| Formula | Case | Theory | Remark | Result |
|---|---|---|---|---|
| SiGe (F-43m) with S replacing 1.56% of the Si atoms (3.7×10²⁰ cm⁻³) | atomically ordered alloy, regular array of charge-neutral dopants, local symmetry -43m, undoped lattice constants from r2SCAN | DFT-r2SCAN | not checked against measurements; another form is close in energy, and other methods may prefer it | mean nearest-neighbor distance of S 2.528 Å; displacement of S from the lattice site 0.00 Å; mean nearest-neighbor distance of the replaced atom in the undoped host 2.402 Å; mean linear lattice strain if the cell were freed 0.040 %; linear lattice strain per dopant density 1.11 Å³; computed change in the band gap from the dopants' lattice strain alone 0.002 eV |
| InN (space group P63mc) doped with 2.0×10²¹ cm⁻³ S (6.25% of the N sublattice) | ordered doping, neutral 3m-symmetry centers, lattice parameters constrained to those of the undoped r2SCAN crystal | DFT-r2SCAN | not checked against measurements | mean nearest-neighbor distance of S 2.451 Å; shortest nearest-neighbor distance of S 2.435 Å; longest nearest-neighbor distance of S 2.500 Å; displacement of S from the lattice site 0.11 Å; mean nearest-neighbor distance of the replaced atom in the undoped host 2.163 Å |